Simulation summary

cubic GaAs, As on the Ga site (As(Ga)), charge +1, spin 1/2, about Td symmetry, nucleus: As with 4 As at 2.53 to 2.54 Å, part of the defect, 2.53 Å from the atom with the most spin / HSE06 (remark: the isotropic part lacks core polarization; in a test radical the isotropic part was over 25% off the all-electron value) / smallest-magnitude principal value of the ⁷⁵As hyperfine tensor 2904 MHz / ⁷⁵As A-tensor principal value (second largest in magnitude) 2904 MHz / largest-magnitude principal value of the ⁷⁵As hyperfine tensor 2904 MHz
HfO2:Sn (Pca2₁, Sn on 3.12% of cation sites), stress-free boundary conditions, one quasirandom Hf31SnO64 simulation cell, whole-cell polarization switching that swaps polar and spacer layers / r2SCAN+rVV10 (remark: this method missed its lab check; real films switch at far lower fields) / intrinsic coercive field from the maximum slope of the switching path, forward 15.6 MV/cm / intrinsic E_c from the steepest slope of the path (backward) 15.7 MV/cm
lone Ru adatom on the Au-alloyed Mo(110) surface, with Au in 25% of top-layer sites / r2SCAN+rVV10 (remark: the added element's arrangement is assumed) / nearest-neighbor Mo distance at the lowest-energy site 2.38 angstrom / height above the topmost atom of the clean surface at the most stable adsorption site 1.37 angstrom / Bader charge in the most favourable adsorption site -0.47 e / absolute Hirshfeld spin moment of the adatom at its most stable site 0.00 μB
beta-Si3N4, C dopant on a Si site paired with a H interstitial defect (C(Si)–H(i)), spin-polarized, total moment 0 μB at charge state +1 and 1 μB at charge state 0 / DD-r2SCAN + one-dimensional multiphonon theory with HSE06 coupling (remark: one charge is never the lowest (negative U); one vibration describes it poorly; such values missed their lab check badly, and real capture can be far faster) / hole capture cross section by direct multiphonon emission at 300 K for the defect in charge state 0 3e-22 cm²
polar orthorhombic (Pca21) HfO2 with Ca on 6.25% of the cation sites and compensating vacancies on 3.12% of the O sites, stress-free, one quasi-random Hf30Ca2O62 cell / r2SCAN+rVV10 (remark: not checked against measurements) / Hill bulk modulus, B_H 214 GPa / Hill average of the shear modulus, μ_H 105 GPa
clean (0001) surface of ruthenium, reaction MoCl5 → MoCl4* + Cl* at a full inhibitor layer of acetylacetone (enol) (bound by Hacac → C5H7O2* + ½ H2; 2.5 per nm²), less one molecule per cell,, 1.57 nm² slab cell, gas phase at 10 Pa / transition-state theory on r2SCAN+rVV10 (remark: not checked against measurements; with estimated vibrations) / log10 of the site-normalised net rate (s⁻¹) at 250 °C, parallel reactions not considered 4.1 / log10 of the site-normalised net rate (s⁻¹) at 400 °C, parallel reactions not considered 4.1 / log10 of the site-normalised net rate (s⁻¹) at 550 °C, parallel reactions not considered 4.0
clean surface of InGaZnO4 in the amorphous phase, surface Zn atom (bonded to 3 O, and to O of the adsorbate; 2.7 Å below the adsorbate-free surface's top heavy atom) beside intact adsorbed H2O2, areal coverage of 0.86 per square nanometer / r2SCAN on r2SCAN+rVV10 geometries (remark: one small patch, and a learned potential made the glass; at best metastable, as a reacted form is lower) / ground-state q_Bader(Zn) 1.33 e / Bader charge of Zn with the core hole (hole charge included) 1.92 e
the gas-phase dissociative ionization e⁻ + InCl(NMe2)2 → InCl(NMe2) + NMe2⁺ + 2 e⁻ / PBE0-D3(BJ)//ωB97X-D3(BJ) (remark: not checked against measurements; a ground state's spin is unsure; the ion is taken intact, though it has a lower isomer) / thermochemical onset at 0 K 10.68 eV
gaseous TeOCl⁺, singlet, cation of: chlorooxotellurium / ωB97X-D3(BJ) / zero-point energy E_ZP 0.105 eV
a free-standing (100) film of 6 cation layers cut from monoclinic (P21/c) HfO2, with 1 × (O replaced by 2 F) on each face per 27 Å² cell / r2SCAN+rVV10 (remark: not checked against measurements) / surface relaxation of the metal-layer spacing d_1,2 compared with the bulk crystal (first layer outermost, mean of both surfaces) 1.0 % / surface relaxation of the metal-layer spacing d_2,3 compared with the bulk crystal (first layer outermost, mean of both surfaces) 0.1 % / surface relaxation of the metal-layer spacing d_3,4 compared with the bulk crystal (first layer outermost, mean of both surfaces) -0.2 %
gas-phase dissociation PhCN → Ph + CN, parent molecule: benzonitrile / r2SCAN-D4//ωB97X-D3(BJ) (remark: not checked against measurements) / energy required to break the bond at T = 0 K 5.59 eV
α-cristobalite SiO2(101) slab bearing 4.9 single silanols (≡Si-OH) per square nanometer of surface, band of the Si-O stretch of OH bonded to Si (mixed with the bend of CH bonded to two C and Hf; motion of the slab's own bonds; the lower in wavenumber of 2 such; 2 modes per cell) at the reacting site after the step O-H* + HfCp(NMe2)3 → O-Hf(C5H5)(NMe2)2* + HNMe2, cell covering 1.6 square nanometres / PBEsol (remark: not checked against measurements; the product may have lower forms; rough, from few k-points) / infrared intensity per cell, sum of the two in-plane polarizations 160 km/mol
gas-phase EI fragmentation pathway SiF2ClI + e⁻ → SiF2I + Cl⁺ + 2e⁻ / B2GP-PLYP-D3(BJ)//ωB97X-D3(BJ) (remark: not checked against measurements) / thermochemical onset at 0 K 17.58 eV
ZrF4 (β polymorph), (100) surface, reaction Zr* + 4 F* + 4 Al(CH3)3(g) → Zr vacancy + Zr(CH3)4(g) + 4 AlF(CH3)2(g) at a top Zr atom (originally bonded to 6 F), simulation cell with a 1.54 nm² cross-section parallel to the surface / RPBE//r2SCAN+rVV10 (remark: r2SCAN+rVV10 missed its lab check on which materials etch) / net reaction energy per atom removed 2.18 eV
bond scission step MoNF5* → MoF5* + N* on the Mo/N-terminated (001) facet of β-Mo2N / rev-vdW-DF2 (remark: this method missed its lab check) / activation barrier relative to the adsorbed reactant 0.61 eV
electron-impact dissociative attachment of TaOF2 gas forming TaOF and F⁻ / B2GP-PLYP-D3(BJ)//ωB97X-D3(BJ) (remark: not checked against measurements) / thermochemical onset at 0 K 3.38 eV
boron incorporated interstitially at the coincidence phase boundary between (111)-oriented Al3Sc and (0001)-oriented titanium, solute coverage 1 atom per 0.87 nm², 1:4 coincidence cell, 0° rotation, Ti strained -1.6% and -1.6% / PBEsol (remark: the same calculation in r2SCAN missed its lab check; an idealized interface, with no sites tried inside the Ti; a lower, rearranged form isn't counted; the conductor would break within itself first) / Rice-Wang strengthening energy per solute atom (positive = strengthening, negative = embrittling), solute remaining on the Ti surface -0.74 eV
the gas-phase dissociative electron attachment e⁻ + RuFCl → RuF⁻ + Cl / B2GP-PLYP-D3(BJ)//ωB97X-D3(BJ) (remark: not checked against measurements) / thermochemical onset at 0 K 2.91 eV
the reactant complex of the gas-phase ligand exchange InCl3 + SiH3N(CH3)2 → In(N(CH3)2)Cl2 + SiH3Cl, singlet / PW6B95-D3(BJ)//ωB97X-D3(BJ) (remark: not checked against measurements) / H(298 K) − ΣH(free reactants, 298 K) -114.1 kJ/mol
α-Al2O3 (R-3c), Be on Al's site, charge -1, Be relaxed off the site / HSE06 / smallest eigenvalue of the on-site force-constant matrix of Be 4.9 eV/Å² / intermediate principal value of the onsite force-constant tensor Φ_ii of the beryllium atom 17.1 eV/Å² / largest eigenvalue of the on-site force-constant matrix of Be 17.1 eV/Å²
isolated slab of 4 cation layers cleaved from bulk rutile TiO2 (P42/mnm) along the (110) plane, 2×1 slab, coverage of 4 H2O per 38 Å² on each face / PBEsol on r2SCAN+rVV10 geometries (remark: not checked against measurements; these methods wrongly put other TiO2 phases below rutile) / 0 K formation energy E_f relative to bulk rutile (P42/mnm) and H2O(g) -250.0 meV per cation
gas-phase dissociation MoCl4(OiPr) → MoCl4 + OiPr / r2SCAN-D4//ωB97X-D3(BJ) (remark: not checked against measurements) / energy required to break the bond at T = 0 K 2.47 eV
amorphous Ga2O3, O atom (bonded to 3 Ga; 2.48 Å from the defect) at interstitial H (charge -1; as a hydroxyl; nearest metals Ga at 2.4 Å, Ga at 2.5 Å, Ga at 2.5 Å, Ga at 2.6 Å and Ga at 2.9 Å) / HSE06 on r2SCAN geometries (remark: such values missed their lab check; a learned potential made the glass; metals trap two of the electrons, and in HSE06 such forms are almost never as stable as charge +1; the sign means little, as η is near 1) / NQCC C_Q for ¹⁷O 4.18 MHz
a free-standing (110) film of 4 cation layers cut from tetragonal (P42/nmc) Hf0.5Zr0.5O2, indexed on a 3.6 × 3.6 × 5.2 Å cell, Hf and Zr in alternate planes, with 2 × (O replaced by 2 F) on each face per 26 Å² cell / PBEsol on r2SCAN+rVV10 geometries (remark: not checked against measurements; the film left that phase as it relaxed, and what it became depends on the search) / excess energy normalised to surface area, averaged over both sides, taking the crystal and free HF and H2O at 0 K as zero -1.465 J m-2 / energy above the monoclinic bulk (space group P21/c), with HF and H2O referenced to the free molecules at 0 K -492.7 meV per cation / unsigned vacuum potential jump ΔV_vac between opposite faces 0.00 eV
reaction Ti(CH3)2Cp2* → Ti(CH3)Cp2* + CH3* on Si-terminated C54-TiSi2(111) / harmonic transition-state theory on RPBE//rev-vdW-DF2 (remark: the barrier may be too low, as DFT didn't follow the whole path) / log10 of the reverse rate constant in s⁻¹ at 300 °C, per site at unit coverages 7.2 / log10 of the probability of reaction per surface impingement from the gas at 300 °C -9.7
O vacancy near the interface of monoclinic-phase HfO2(001) on an amorphous SiO2 layer, distance from interface 2 into m-HfO2: 3.5 Å, site bonded to 3 hafnium atoms / HSE06 (remark: one site in one model) / total spin magnetic moment (q = -1) 1 μB / shortest Hf–Hf internuclear distance across the vacancy with defect charge q = -1 3.11 angstrom / Hirshfeld spin moment of the Hf atom carrying the most spin, charge state -1 0.36 μB
gaseous Fe(CO)5, name: pentacarbonyliron / ωB97M-V//ωB97X-D3(BJ) (remark: not checked against measurements; the double hybrid and the other functionals disagree) / IE_v 8.21 eV / adiabatic electron affinity (AEA) 0.58 eV / anion vertical detachment energy 1.77 eV
B-substituted 4H-SiC (P63mc, dopant concentration 3.8×10²⁰ cm⁻³, 0.781% of C positions), dopants: neutral and periodic, site: quasi-cubic, neighbors: 4 Si, lattice: undoped r2SCAN, site symmetry: 3m, SOC: off / r2SCAN (remark: not checked against measurements; another form is close in energy, and other methods may prefer it; its carriers are neither clearly free nor bound; the valence band edge is ill-defined) / computed average position of the spin-minority impurity-derived gap band with respect to the valence band top 0.16 eV / computed lower edge of the minority-spin impurity band in the gap relative to the VBM -0.01 eV / computed energy above E_v of the top of the minority-spin impurity band in the band gap 0.25 eV / filling fraction of the minority-spin dopant-induced band in the bandgap 36 % / in-gap IB weight on B (minority spin, ↓) 16 % / in-gap IB weight on the NN atoms of B (minority spin, ↓) 15 %
the reaction OH* → H* + O* on Si-terminated hexagonal MoSi2(10-11) / rev-vdW-DF2 (remark: not checked against measurements) / reaction energy with each species adsorbed separately -0.31 eV
gas-phase dissociative electron attachment e⁻ + TaMe5 → TaMe4⁻ + CH3 / B2GP-PLYP-D3(BJ)//ωB97X-D3(BJ) (remark: not checked against measurements) / thermochemical onset at 0 K 2.30 eV
bare Si(100), with buckled dimers (p(2×2)), surface Si atom (bonded to 3 Si, and to C of the adsorbate; 0.3 Å below the adsorbate-free surface's top heavy atom) beside intact adsorbed RuCp2, coverage 0.85 per nm² / r2SCAN ΔSCF on r2SCAN+rVV10 geometries (remark: its lab check passed, but had no case like this; partly dissociated, with a bond stretched by over 18%) / Si 2p3/2 core ionization energy (relative to the vacuum level of the surface with no adsorbate, calibrated using one experimental peak) 104.07 eV / Si 2p3/2 core-level shift with respect to the substrate line -0.17 eV / initial-state Si 2p3/2 chemical shift referenced to the substrate signal -0.34 eV / final-state contribution to the Si 2p3/2 core-level shift relative to the substrate peak 0.17 eV
single Co atom on freestanding monolayer 1H-MoSe2 with one Mo and its six coordinating Se atoms removed / r2SCAN+rVV10 (remark: this method missed its lab check; includes a lasting relaxation of the sheet; the empty opening is metastable) / binding energy at the most stable site, relative to the free atom (positive = bound) 5.43 eV / lowest-energy-site energy with respect to bulk cobalt -0.53 eV / energy of the most strongly bound site measured from the adatom state on the pristine sheet -3.43 eV